First-principles data

When Ta on B's site in cubic BAs in F-43m is calculated with r2SCAN, the nearest-neighbour distance dNN of Ta (neighbour: B), charge +2 is 2.18 angstrom, the Δr(Ta) from the lattice site, q = +2 is 1.95 angstrom, the nearest-neighbour distance dNN of Ta (neighbour: B), charge +1 is 2.16 angstrom, the Δr(Ta) from the lattice site, q = +1 is 1.98 angstrom, the nearest-neighbour distance dNN of Ta (neighbour: B), charge 0 is 2.13 angstrom and the Δr(Ta) from the lattice site, q = 0 is 2.01 angstrom.